Computed values

compound; space group; system; method; remark; result
chromite (FeCr2O4); -; neutral Fe antisite on the Cr site (Fe_Cr), 28-atom supercell; DFT (PBE); doubtful; "density of states within about 0.4 eV of the Fermi level 0.498 states/eV per atom; spin polarisation near the Fermi level 49.99 %"
Sn3SiGe4; P3m1; neutral Sn vacancy (site 3 of 3), 32-atom cell; DFT (LDA); -; density of states within about 0.4 eV of the Fermi level 0.269 states/eV per atom
ZrTa3C4; Pm-3m; -; LAK; -; density of states within about 0.4 eV of the Fermi level 0.276 states/eV per atom
Li2AuAlAs2; R3m; neutral Au-on-Al antisite, 24-atom cell; DFT (r2SCAN); -; density of states within about 0.4 eV of the Fermi level 0.172 states/eV per atom
LiTi3S6; P-3m1; -; GFN1-xTB (tight binding); doubtful: it relaxed to a cell whose proportions differ from the given one's by over 8%; density of states within about 0.4 eV of the Fermi level 0.818 states/eV per atom
MoW2Re; Ama2; -; DFT (PBEsol); -; "density of states within about 0.4 eV of the Fermi level 0.726 states/eV per atom; energy of mixing from W3Re and Mo3Re in the Pm-3n structure -4.981 meV/atom"
ThCr2B6; Immm; F substituting for B (site 2 of 2), 16.7% F; DFT (r2SCAN); -; "density of states within about 0.4 eV of the Fermi level 0.346 states/eV per atom; spin polarisation near the Fermi level 5.48 %; net spin moment of the cell 2.344 μB"
L12 PtAu3; -; -; DFT (PBEsol); doubtful; density of states within about 0.4 eV of the Fermi level 0.450 states/eV per atom
Zr6CN5; Cmmm; O substituting for N (O_N) (site 3 of 3), with 20% oxygen; DFT (PBEsol); -; density of states within about 0.4 eV of the Fermi level 0.336 states/eV per atom
NiCu2Al4; R3m; -; RPBE; -; density of states within about 0.4 eV of the Fermi level 0.436 states/eV per atom
PtNiSi2; Pm; Ge substituting for Si (Ge_Si) (next to 2 Ni, 4 Pt and 5 Si), with 8.33% germanium; DFT (r2SCAN); -; density of states within about 0.4 eV of the Fermi level 0.265 states/eV per atom
Ag3Sb; Pmm2; -; DFT (PBEsol); -; density of states within about 0.4 eV of the Fermi level 0.263 states/eV per atom